DFT-r2SCAN predicts that a neutral vacant O site (VO) in Cu6MgO8 (Fm-3m, cubic) (O-rich conditions) has a formation energy E_f of 2.09 eV.
DFT-r2SCAN gives a neutral vacant O site (VO) in Ag3Mg2TaO6 (P63/mcm, hexagonal) (O-rich conditions) a formation energy E_f of 4.66 eV.
DFT-r2SCAN gives a neutral vacant N site (VN) in Ni4Pd2In2N (P4/mmm, tetragonal) (N-rich conditions) a formation energy E_f of 0.54 eV.
DFT-r2SCAN gives a neutral La vacancy in LaPtAs (P63/mmc) (La-rich) a formation energy E_f of 4.54 eV.
DFT-r2SCAN gives a neutral vacant N site (VN) in CeHf6O9N3 (P1, triclinic) (N-rich conditions) a formation energy E_f of 4.26 eV.
r2SCAN+U predicts that a neutral vacant O site (VO) in LiNiSi2O6 (P21/c, monoclinic) (O-rich conditions) has a formation energy E_f of 0.02 eV.
r2SCAN+U gives a neutral vacant Ti site (VTi) in Cs4Ti3Cl10 (Cmce, orthorhombic) (Ti-rich conditions) a formation energy E_f of 1.38 eV.
DFT-r2SCAN gives a neutral Sr vacancy in SrIr2B2 (Fddd) (Sr-rich) a formation energy E_f of 3.38 eV.
DFT-r2SCAN gives a neutral vacant Ca site (VCa) in Ca8Au3Si12 (Cmmm, orthorhombic) (Ca-rich conditions) a formation energy E_f of 3.48 eV.
DFT-r2SCAN gives a neutral Ni vacancy in Ni2Pd4GaSi5 (Pmn21) (Ni-rich) a formation energy E_f of 1.93 eV.
DFT-r2SCAN gives a neutral vacant Ti site (VTi) in LuScTi4Ni8Pd10 (P4/mmm, tetragonal) (Ti-rich conditions) a formation energy E_f of 4.09 eV.
DFT-r2SCAN gives a neutral vacant Cu site (VCu) in CuGaSi2As4 (I-42m, tetragonal) (Cu-rich conditions) a formation energy E_f of 0.55 eV.
DFT-HSE06 predicts that a neutral vacant O site (VO) in InSiAsO6 (P312, trigonal) (O-rich conditions) has a formation energy E_f of 4.41 eV.
DFT-r2SCAN predicts that a neutral vacant O site (VO) in SrLa3Al4O12 (P4/mmm, tetragonal) (O-rich conditions) has a formation energy E_f of 0.06 eV.
r2SCAN+rVV10 gives a neutral vacant Te site (VTe) in LaZnAsTe (P3m1, trigonal) (Te-rich conditions) a formation energy E_f of 3.50 eV.
HSEsol gives a neutral O vacancy in BaSrAlTaO6 (F-43m) (O-rich) a formation energy E_f of 6.91 eV.